Calculated properties

amorphous HfO2 with 6.7×10¹⁴ OH/cm², reaction O-H* + Hf(NMe2)4 → O-Hf(NMe2)3* + HNMe2 (Hf(NMe2)4 = tetrakis(dimethylamido)hafnium) at a full inhibitor layer of trimethoxy(phenyl)silane (bound by SiPh(OMe)3 + H* → SiC8H11O2* + CH4O; 2.5 per nm²), less one molecule per cell,, 1.19 nm² cell / HSE06-D3(BJ)//r2SCAN+rVV10 (remark: not checked against measurements; a surface atom is drawn up, over an unknown barrier; one patch of a glass that a learned potential made; the reference layer relaxed to a lower form) / energy of the adsorbed products relative to the separated reactants -0.80 eV / reaction energy including product desorption, relative to the separated reactants -0.75 eV